First-principles data

Al:Hf₀.₅Zr₀.₅O₂ in the antipolar Pbca phase, 6.25 cation% Al, with compensating V_O on 1.56% of O sites, clamped to the polar phase's (111) plane at -2% biaxial strain, in its own lowest orientation, one quasi-random Hf15Zr15Al2O63 cell by r2SCAN (remark: not checked against measurements) → calculated E_gap (counting any defect levels) 3.9 eV
antipolar orthorhombic (Pbca) Hf₀.₅Zr₀.₅O₂ doped with 3.12 cat.% Te, stress-free, one quasi-random Zr16Hf15TeO64 cell by HSE06 on r2SCAN+rVV10 geometries (remark: not checked against measurements) → calculated E_gap (counting any defect levels) 4.3 eV
Ca/Hf co-doped rocksalt GaN with 8.33% Ca and 8.33% Hf on the cation sites, stress-free, one quasi-random Ga40Ca4Hf4N48 cell by HSE06 on r2SCAN+rVV10 geometries (remark: this method missed its lab check) → calculated E_gap (counting any defect levels) 2.7 eV
sphalerite-structure AlN:(Ca,Hf) with 4.17 at.% Ca and 4.17 at.% Hf relative to all cations, stress-free, one quasi-random Al44Ca2Hf2N48 cell by HSE06 on r2SCAN+rVV10 geometries (remark: this method missed its lab check) → calculated E_gap (counting any defect levels) 3.2 eV
wurtzite GaN alloyed with Y at 33.3% of the cation sites, (0001) film at +1% biaxial strain, one quasi-random Ga32Y16N48 cell, lowest unconstrained path found for polarization reversal in 48 formula units by HSE06 on r2SCAN+rVV10 geometries → calculated E_gap (at the transition state) 2.7 eV
monoclinic (P21/c) Hf0.5Zr0.5O2 with Al on 6.25% of the cation sites, Y on 6.25% of the cation sites and compensating vacancies on 3.12% of the O sites, stress-free, one quasi-random Hf14Zr14Al2Y2O62 cell by r2SCAN+rVV10 (remark: not checked against measurements) → calculated E_gap (counting any defect levels) 4.1 eV
anatase TiO2 with 1 Be for Ti and 2 Ta for Ti in 16 formula units, lowest arrangement found, stress-free, space group P1 by HSE06 on r2SCAN+rVV10 geometries (remark: not checked against measurements) → calculated E_gap 3.7 eV
wurtzite GaN alloyed with Lu at 16.7% of the cation sites, (0001) film at +2% biaxial strain, one quasi-random Ga40Lu8N48 cell, uniform polarization reversal through the layered hexagonal structure by HSE06 on r2SCAN+rVV10 geometries → calculated E_gap (at the transition state) 2.6 eV
wurtzite AlN alloyed with Sc at 16.7% of the cation sites, (0001) film at +3% biaxial strain, one quasi-random Al40Sc8N48 cell, lowest unconstrained path found for polarization reversal in 48 formula units by HSE06 on r2SCAN+rVV10 geometries → calculated E_gap (at the transition state) 4.2 eV
layered hexagonal (held flat) GaN, clamped to the wurtzite phase's (0001) plane at -1% biaxial strain by r2SCAN+rVV10 (remark: the same calculation in HSE06 missed its lab check) → calculated E_gap 2.7 eV
Pca2₁ HfO₂ with an uncompensated oxygen-vacancy concentration of 3.12% of the O sublattice, (111) film at -2% biaxial strain, Hf32O62 cell, uniform polarization reversal with oxygen crossing the cation planes, through Pbcm by HSE06 on r2SCAN+rVV10 geometries → calculated E_gap (at the transition state) 2.7 eV
HfO₂ in the polar orthorhombic Pca2_1 phase, stress-free by HSE06 → calculated E_gap 6.1 eV